Relaxed structures from a DFT study of the Si vacancy at the Frank partial of vacancy type in Si (Fd-3m)

They can include metastable forms and reference structures, such as a clean host or a free molecule. Learned potentials proposed many of the starting structures, and made any amorphous part.

The defect in the dipole's cell (Si615, charge +2), relaxed in r2SCAN:
615
Lattice="21.269 -20.057 -2.2998 19.0102 20.057 1.6686 0 0 15.3992" pbc="T T T"
Si 34.027 -6.055 -0.566
Si 34.029 -3.66 -0.573
Si 29.583 -3.151 -0.587
Si 36.259 -2.793 -0.591
Si 36.254 -0.399 -0.598
Si 31.85 -7.054 -0.527
Si 22.981 -13.39 -0.357
Si 23.016 -11.037 -0.366
Si 29.71 -10.609 -0.445
Si 25.247 -10.169 -0.396
Si 25.285 -7.808 -0.403
Si 20.731 -7.304 -0.366
Si 27.479 -6.819 -0.445
Si 20.732 -4.997 -0.369
Si 27.521 -4.444 -0.441
Si 16.361 -4.165 -0.354
Si 22.931 -4.221 -0.385
Si 18.648 -1.131 -0.388
Si 18.402 -17.281 -0.312
Si 20.685 -16.529 -0.33
Si 20.721 -14.178 -0.332
Si 16.152 -13.332 -0.288
Si 16.18 -10.969 -0.289
Si 18.466 -10.348 -0.327
Si 18.491 -8.029 -0.341
Si 14.023 -6.878 -0.296
Si 14.051 -4.541 -0.336
Si 22.747 -1.943 -0.342
Si 24.832 -1.092 -0.327
Si 11.752 -9.714 -0.19
Si 11.732 -7.322 -0.161
Si 24.775 1.178 -0.232
Si 7.358 -6.046 -0.083
Si 7.392 -3.629 -0.041
Si 9.666 -2.882 -0.048
Si 2.796 -0.38 0.062
Si 0.538 0.392 0.054
Si 7.312 0.438 0.132
Si 27.025 1.456 0.063
Si 9.554 -0.349 0.242
Si 30.574 0.37 1.161
Si 32.876 -2.877 1.349
Si 13.212 -1.363 1.259
Si 32.835 -0.444 1.287
Si 39.647 -0.381 1.342
Si 37.376 0.391 1.343
Si 30.701 -6.315 1.4
Si 30.695 -3.868 1.374
Si 15.492 -1.136 1.414
Si 30.54 2.883 1.387
Si 32.822 3.644 1.397
Si 32.881 6.06 1.422
Si 26.359 -13.265 1.537
Si 26.389 -10.888 1.522
Si 28.571 -9.895 1.484
Si 28.609 -7.505 1.475
Si 24.118 -7.148 1.528
Si 24.131 -4.819 1.525
Si 26.323 -3.914 1.5
Si 26.116 -1.626 1.52
Si 15.475 1.128 1.512
Si 28.528 7.352 1.488
Si 28.514 9.746 1.522
Si 21.841 -17.289 1.589
Si 24.104 -16.494 1.575
Si 17.29 -14.131 1.626
Si 24.127 -14.131 1.564
Si 19.572 -13.429 1.597
Si 19.61 -11.088 1.591
Si 21.865 -10.321 1.563
Si 15.076 -10.122 1.642
Si 21.894 -7.987 1.553
Si 15.095 -7.767 1.624
Si 17.393 -7.249 1.587
Si 17.432 -4.947 1.573
Si 19.658 -4.221 1.563
Si 12.979 -3.648 1.585
Si 19.661 -1.914 1.553
Si 21.811 -1.13 1.604
Si 17.587 1.949 1.586
Si 23.906 4.224 1.586
Si 26.185 4.659 1.604
Si 19.56 5.01 1.649
Si 26.23 6.978 1.592
Si 21.778 8.051 1.636
Si 21.793 10.369 1.643
Si 24.072 10.997 1.611
Si 24.09 13.356 1.626
Si 12.79 -10.69 1.716
Si 21.779 1.17 1.674
Si 23.931 1.942 1.744
Si 17.365 4.224 1.665
Si 12.78 4.404 1.732
Si 19.544 7.316 1.663
Si 14.991 7.796 1.709
Si 15.021 10.157 1.722
Si 17.246 11.039 1.688
Si 17.274 13.393 1.697
Si 19.528 14.189 1.67
Si 19.553 16.539 1.686
Si 21.827 17.295 1.671
Si 8.416 -6.986 1.825
Si 10.663 -6.361 1.787
Si 10.672 -3.942 1.834
Si 12.804 6.781 1.753
Si 10.558 10.591 1.781
Si 3.971 -3.546 1.918
Si 6.245 -2.8 1.903
Si 10.694 3.136 1.93
Si 6.222 3.655 1.937
Si 6.232 6.048 1.91
Si 8.414 7.043 1.877
Si 6.192 -0.388 2.034
Si 3.948 0.407 1.991
Si 3.983 2.799 1.95
Si 27.375 0.252 2.117
Si 10.579 0.672 2.226
Si 29.427 -0.562 3.057
Si 12.635 -0.116 3.127
Si 31.853 -7.072 3.306
Si 34.022 -6.056 3.282
Si 34.022 -3.658 3.27
Si 29.511 -3.1 3.286
Si 36.251 -2.794 3.257
Si 36.202 -0.402 3.264
Si 33.913 0.397 3.254
Si 33.968 2.815 3.306
Si 36.255 3.559 3.285
Si 29.396 3.801 3.343
Si 29.708 -10.611 3.403
Si 25.283 -7.811 3.445
Si 27.473 -6.821 3.409
Si 27.497 -4.445 3.423
Si 16.49 -1.897 3.36
Si 25.518 1.533 3.449
Si 14.261 1.582 3.431
Si 29.502 6.296 3.392
Si 31.777 6.951 3.357
Si 18.407 -17.281 3.529
Si 20.687 -16.528 3.515
Si 20.722 -14.177 3.515
Si 22.982 -13.39 3.491
Si 23.017 -11.037 3.482
Si 18.485 -10.321 3.519
Si 25.248 -10.17 3.452
Si 18.524 -7.992 3.506
Si 20.775 -7.246 3.481
Si 20.805 -4.918 3.478
Si 14.049 -4.542 3.512
Si 16.359 -4.165 3.494
Si 23.031 -4.102 3.464
Si 22.959 -1.772 3.516
Si 18.637 -1.13 3.459
Si 25.14 -0.906 3.498
Si 18.604 1.168 3.516
Si 27.012 3.557 3.513
Si 22.874 4.973 3.545
Si 25.16 7.804 3.537
Si 25.164 10.146 3.532
Si 27.442 10.682 3.462
Si 16.161 -13.319 3.554
Si 16.195 -10.95 3.558
Si 14.023 -6.877 3.553
Si 20.753 1.943 3.579
Si 13.982 3.86 3.631
Si 20.661 4.249 3.567
Si 16.169 4.814 3.601
Si 16.16 7.141 3.625
Si 22.879 7.275 3.557
Si 18.383 7.996 3.596
Si 18.399 10.328 3.606
Si 20.65 11.104 3.576
Si 20.677 13.443 3.588
Si 16.124 14.135 3.625
Si 22.954 14.149 3.562
Si 16.137 16.5 3.63
Si 18.394 17.3 3.614
Si 11.753 -9.715 3.656
Si 11.731 -7.323 3.685
Si 11.664 7.479 3.689
Si 11.7 9.869 3.692
Si 13.876 10.878 3.652
Si 13.899 13.257 3.653
Si 7.358 -6.047 3.768
Si 7.393 -3.63 3.809
Si 9.666 -2.883 3.802
Si 9.547 3.883 3.849
Si 9.556 6.312 3.8
Si 2.8 -0.38 3.904
Si 0.543 0.391 3.889
Si 7.361 2.872 3.865
Si 7.312 0.437 3.983
Si 9.553 -0.35 4.093
Si 13.209 -1.365 5.109
Si 30.379 0.438 5.073
Si 30.705 -6.35 5.227
Si 30.711 -3.921 5.181
Si 32.87 -2.896 5.2
Si 32.756 -0.466 5.176
Si 39.664 -0.383 5.172
Si 37.402 0.392 5.161
Si 32.826 3.655 5.236
Si 28.569 -9.9 5.334
Si 28.603 -7.512 5.326
Si 15.489 -1.138 5.262
Si 30.524 2.939 5.261
Si 32.886 6.075 5.269
Si 28.537 7.353 5.338
Si 21.841 -17.289 5.436
Si 24.104 -16.494 5.424
Si 24.127 -14.132 5.413
Si 19.577 -13.423 5.442
Si 26.358 -13.266 5.387
Si 19.616 -11.08 5.438
Si 26.387 -10.891 5.372
Si 21.872 -10.311 5.408
Si 21.907 -7.972 5.403
Si 17.416 -7.226 5.433
Si 24.135 -7.128 5.375
Si 17.452 -4.928 5.414
Si 24.151 -4.79 5.391
Si 19.68 -4.207 5.403
Si 26.339 -3.84 5.364
Si 12.978 -3.649 5.435
Si 19.692 -1.903 5.372
Si 26.296 -1.509 5.437
Si 21.85 -1.124 5.424
Si 15.473 1.126 5.36
Si 21.932 1.173 5.429
Si 17.585 1.948 5.43
Si 24.152 1.888 5.41
Si 26.253 6.926 5.447
Si 28.514 9.747 5.367
Si 17.294 -14.125 5.471
Si 15.115 -10.079 5.491
Si 15.122 -7.734 5.471
Si 17.369 4.224 5.512
Si 23.946 4.18 5.466
Si 26.224 4.586 5.486
Si 19.565 5.009 5.496
Si 19.546 7.315 5.514
Si 21.781 8.046 5.488
Si 21.796 10.366 5.494
Si 17.244 11.041 5.536
Si 24.074 10.995 5.466
Si 17.272 13.393 5.542
Si 24.091 13.355 5.478
Si 19.527 14.189 5.518
Si 19.551 16.539 5.531
Si 21.826 17.294 5.518
Si 12.84 -10.626 5.566
Si 10.662 -6.363 5.636
Si 12.777 4.41 5.581
Si 12.8 6.787 5.6
Si 14.988 7.799 5.558
Si 15.018 10.159 5.568
Si 10.559 10.581 5.622
Si 8.416 -6.989 5.675
Si 10.671 -3.944 5.683
Si 8.412 7.043 5.726
Si 3.97 -3.545 5.766
Si 6.244 -2.8 5.752
Si 3.946 0.406 5.838
Si 3.982 2.799 5.799
Si 10.693 3.138 5.78
Si 6.222 3.654 5.786
Si 6.231 6.048 5.759
Si 6.191 -0.387 5.883
Si 28.054 -0.01 6.079
Si 10.577 0.673 6.075
Si 12.632 -0.115 6.975
Si 34.028 -6.066 7.129
Si 34.032 -3.671 7.119
Si 36.261 -2.799 7.099
Si 36.258 -0.406 7.068
Si 33.996 0.394 7.052
Si 33.983 2.815 7.143
Si 36.265 3.564 7.126
Si 31.854 -7.071 7.157
Si 29.661 -3.319 7.191
Si 16.511 -1.891 7.197
Si 29.8 -0.925 7.201
Si 29.614 4.029 7.224
Si 31.868 7.043 7.212
Si 22.981 -13.388 7.339
Si 23.017 -11.035 7.33
Si 29.707 -10.61 7.254
Si 25.247 -10.169 7.301
Si 25.284 -7.808 7.299
Si 20.754 -7.284 7.332
Si 27.471 -6.817 7.262
Si 20.76 -4.974 7.33
Si 27.51 -4.439 7.287
Si 16.37 -4.158 7.338
Si 22.967 -4.197 7.322
Si 22.892 -1.909 7.334
Si 18.664 -1.13 7.286
Si 18.672 1.169 7.318
Si 14.257 1.583 7.274
Si 29.624 6.437 7.25
Si 27.443 10.679 7.312
Si 18.41 -17.279 7.377
Si 20.688 -16.526 7.362
Si 20.723 -14.175 7.363
Si 16.179 -13.313 7.408
Si 16.199 -10.949 7.408
Si 18.484 -10.331 7.37
Si 18.511 -8.01 7.355
Si 14.032 -6.867 7.402
Si 14.058 -4.533 7.36
Si 25.031 -1.081 7.366
Si 25.024 1.184 7.45
Si 20.839 1.941 7.352
Si 27.322 3.728 7.423
Si 20.659 4.24 7.413
Si 16.17 4.816 7.446
Si 22.867 4.948 7.399
Si 22.894 7.255 7.395
Si 25.173 7.782 7.383
Si 18.381 7.997 7.443
Si 25.17 10.129 7.377
Si 20.65 11.104 7.424
Si 20.676 13.443 7.435
Si 22.953 14.15 7.41
Si 11.765 -9.698 7.509
Si 11.74 -7.31 7.536
Si 13.982 3.862 7.478
Si 16.159 7.142 7.473
Si 11.662 7.479 7.539
Si 11.698 9.868 7.54
Si 18.398 10.329 7.453
Si 13.875 10.876 7.499
Si 13.9 13.253 7.498
Si 16.124 14.132 7.471
Si 16.139 16.495 7.473
Si 18.396 17.298 7.459
Si 7.358 -6.047 7.616
Si 7.392 -3.63 7.659
Si 9.665 -2.883 7.651
Si 0.545 0.392 7.732
Si 7.36 2.872 7.715
Si 9.545 3.883 7.699
Si 9.554 6.313 7.65
Si 2.8 -0.379 7.75
Si 7.312 0.437 7.835
Si 27.307 1.427 7.767
Si 9.555 -0.349 7.944
Si 30.809 0.36 8.937
Si 13.217 -1.362 8.953
Si 33.011 -0.46 9.013
Si 39.67 -0.381 9.016
Si 37.413 0.393 9.005
Si 30.739 -6.392 9.117
Si 30.786 -3.99 9.117
Si 32.929 -2.9 9.064
Si 15.499 -1.137 9.099
Si 30.613 2.929 9.1
Si 32.88 3.665 9.095
Si 32.914 6.089 9.123
Si 26.357 -13.265 9.236
Si 26.386 -10.889 9.223
Si 28.569 -9.897 9.185
Si 28.608 -7.508 9.182
Si 24.128 -7.139 9.232
Si 24.141 -4.81 9.242
Si 26.331 -3.857 9.232
Si 19.685 -1.914 9.214
Si 15.498 1.127 9.184
Si 17.618 1.946 9.237
Si 28.554 7.381 9.196
Si 28.525 9.765 9.223
Si 21.837 -17.288 9.288
Si 24.101 -16.493 9.274
Si 17.308 -14.121 9.326
Si 24.125 -14.13 9.263
Si 19.585 -13.421 9.296
Si 19.618 -11.082 9.291
Si 21.873 -10.316 9.262
Si 15.111 -10.085 9.341
Si 21.901 -7.982 9.256
Si 15.117 -7.739 9.322
Si 17.409 -7.234 9.283
Si 17.439 -4.935 9.265
Si 19.662 -4.219 9.255
Si 12.982 -3.646 9.284
Si 21.842 -1.144 9.256
Si 21.8 1.157 9.312
Si 23.957 4.198 9.321
Si 26.249 4.599 9.347
Si 19.56 5.004 9.341
Si 26.267 6.931 9.306
Si 21.785 8.039 9.325
Si 21.798 10.361 9.336
Si 24.076 10.991 9.308
Si 24.091 13.352 9.324
Si 12.836 -10.631 9.417
Si 26.145 -1.556 9.351
Si 23.952 1.924 9.361
Si 17.368 4.218 9.355
Si 12.778 4.408 9.429
Si 12.8 6.786 9.45
Si 19.549 7.312 9.356
Si 14.989 7.797 9.407
Si 15.019 10.158 9.416
Si 17.244 11.04 9.384
Si 17.273 13.393 9.39
Si 19.527 14.189 9.365
Si 19.552 16.539 9.378
Si 21.826 17.295 9.366
Si 8.418 -6.982 9.526
Si 10.665 -6.357 9.486
Si 10.674 -3.939 9.533
Si 10.559 10.581 9.471
Si 3.969 -3.545 9.614
Si 6.243 -2.8 9.602
Si 3.98 2.798 9.649
Si 10.695 3.137 9.629
Si 6.22 3.654 9.637
Si 6.23 6.047 9.61
Si 8.411 7.043 9.577
Si 6.187 -0.388 9.733
Si 3.942 0.406 9.689
Si 27.727 0.164 9.792
Si 10.589 0.671 9.928
Si 29.707 -0.704 10.751
Si 12.654 -0.109 10.822
Si 36.322 -0.402 10.946
Si 34.102 0.406 10.935
Si 31.878 -7.1 11.033
Si 34.042 -6.071 10.987
Si 34.061 -3.675 10.984
Si 29.595 -3.181 10.98
Si 36.284 -2.796 10.959
Si 16.498 -1.897 11.043
Si 34.019 2.822 11.007
Si 36.286 3.572 10.984
Si 29.71 -10.614 11.104
Si 27.474 -6.813 11.117
Si 27.512 -4.436 11.136
Si 18.647 -1.134 11.128
Si 14.292 1.584 11.115
Si 29.614 3.991 11.06
Si 29.621 6.414 11.094
Si 31.864 7.036 11.062
Si 18.413 -17.278 11.239
Si 20.69 -16.526 11.22
Si 20.724 -14.176 11.218
Si 22.982 -13.39 11.193
Si 23.017 -11.038 11.184
Si 18.476 -10.34 11.221
Si 25.248 -10.17 11.154
Si 18.499 -8.021 11.207
Si 25.285 -7.812 11.151
Si 20.74 -7.298 11.183
Si 20.741 -4.991 11.18
Si 14.051 -4.538 11.211
Si 16.359 -4.164 11.189
Si 22.942 -4.215 11.169
Si 22.793 -1.933 11.211
Si 18.596 1.165 11.18
Si 20.739 1.941 11.222
Si 22.864 4.977 11.239
Si 22.886 7.274 11.247
Si 25.17 7.798 11.229
Si 25.17 10.14 11.226
Si 27.445 10.689 11.163
Si 16.173 -13.319 11.259
Si 16.193 -10.956 11.259
Si 14.027 -6.873 11.252
Si 24.898 -1.099 11.253
Si 27.312 3.707 11.281
Si 13.984 3.859 11.325
Si 20.656 4.245 11.257
Si 16.168 4.81 11.292
Si 16.161 7.138 11.319
Si 18.383 7.994 11.288
Si 18.398 10.327 11.301
Si 13.877 10.873 11.349
Si 20.65 11.102 11.268
Si 13.904 13.25 11.349
Si 20.676 13.442 11.282
Si 16.127 14.131 11.32
Si 22.952 14.151 11.256
Si 16.144 16.495 11.323
Si 18.399 17.299 11.307
Si 11.76 -9.703 11.359
Si 11.735 -7.315 11.386
Si 24.868 1.167 11.35
Si 11.663 7.478 11.388
Si 11.7 9.868 11.39
Si 7.358 -6.044 11.468
Si 7.393 -3.628 11.509
Si 9.667 -2.882 11.502
Si 9.547 3.882 11.548
Si 9.555 6.311 11.499
Si 2.793 -0.379 11.602
Si 0.536 0.392 11.588
Si 7.36 2.872 11.564
Si 7.312 0.437 11.683
Si 27.128 1.422 11.65
Si 9.556 -0.349 11.793
Si 30.728 0.364 12.704
Si 13.226 -1.361 12.806
Si 32.952 -0.44 12.811
Si 30.721 -6.342 12.94
Si 30.74 -3.912 12.909
Si 32.909 -2.879 12.893
Si 39.676 -0.381 12.889
Si 37.426 0.394 12.89
Si 30.601 2.912 12.943
Si 32.868 3.66 12.942
Si 28.573 -9.899 13.033
Si 28.617 -7.512 13.024
Si 15.51 -1.138 12.959
Si 32.908 6.08 12.971
Si 28.545 7.369 13.039
Si 21.84 -17.289 13.142
Si 24.103 -16.493 13.127
Si 24.127 -14.131 13.115
Si 19.575 -13.429 13.148
Si 26.358 -13.265 13.088
Si 19.609 -11.089 13.143
Si 26.389 -10.889 13.073
Si 21.866 -10.322 13.113
Si 21.892 -7.99 13.105
Si 17.398 -7.243 13.134
Si 24.12 -7.146 13.08
Si 17.428 -4.945 13.117
Si 24.126 -4.819 13.086
Si 19.647 -4.227 13.106
Si 26.311 -3.865 13.073
Si 12.982 -3.645 13.135
Si 19.628 -1.922 13.077
Si 21.765 -1.144 13.124
Si 15.491 1.127 13.055
Si 17.605 1.946 13.123
Si 28.521 9.757 13.07
Si 17.293 -14.129 13.179
Si 15.102 -10.095 13.191
Si 15.107 -7.749 13.173
Si 26.084 -1.57 13.191
Si 21.7 1.156 13.179
Si 23.823 1.947 13.22
Si 17.362 4.22 13.205
Si 23.93 4.216 13.165
Si 26.227 4.612 13.181
Si 19.552 5.008 13.184
Si 26.253 6.941 13.151
Si 19.545 7.315 13.207
Si 21.777 8.054 13.175
Si 21.794 10.371 13.187
Si 17.245 11.039 13.234
Si 24.072 11.002 13.155
Si 17.272 13.392 13.242
Si 24.09 13.36 13.173
Si 19.527 14.187 13.215
Si 19.55 16.538 13.23
Si 21.825 17.294 13.217
Si 12.827 -10.643 13.267
Si 10.664 -6.36 13.337
Si 12.78 4.407 13.279
Si 12.801 6.787 13.3
Si 14.991 7.795 13.256
Si 15.019 10.157 13.268
Si 10.569 10.563 13.335
Si 8.418 -6.986 13.376
Si 10.674 -3.94 13.384
Si 8.412 7.04 13.426
Si 3.968 -3.544 13.466
Si 6.243 -2.798 13.452
Si 3.937 0.406 13.54
Si 3.979 2.799 13.499
Si 10.696 3.137 13.479
Si 6.22 3.654 13.486
Si 6.229 6.047 13.46
Si 6.186 -0.386 13.583
Si 27.661 0.14 13.642
Si 10.585 0.671 13.775
Si 29.672 -0.682 14.548
Si 12.644 -0.114 14.673
Si 34.001 0.397 14.787
Si 36.263 3.563 14.839
Si 16.499 -1.897 14.913
Si 33.984 2.814 14.862
Si 29.585 3.979 14.896
Si 29.604 6.4 14.94
Si 31.849 7.023 14.909
Si 14.271 1.583 14.974
Si 27.442 10.682 15.012
Si 18.605 1.169 15.067
Si 20.751 1.948 15.127
Si 27.275 3.732 15.115
Si 20.636 4.251 15.107
Si 16.172 4.813 15.147
Si 22.833 4.991 15.075
Si 22.873 7.287 15.098
Si 25.152 7.815 15.067
Si 18.383 7.995 15.141
Si 25.162 10.152 15.071
Si 20.649 11.105 15.122
Si 20.675 13.444 15.135
Si 22.952 14.151 15.109
Si 13.985 3.861 15.178
Si 16.161 7.141 15.172
Si 11.666 7.474 15.245
Si 18.398 10.328 15.153
Si 13.879 10.872 15.204
Si 13.908 13.25 15.209
Si 16.13 14.131 15.177
Si 16.148 16.495 15.184
Si 18.403 17.298 15.165
Si 11.703 9.863 15.254
Si 7.36 2.872 15.414
Si 9.547 3.883 15.398
Si 9.556 6.312 15.35
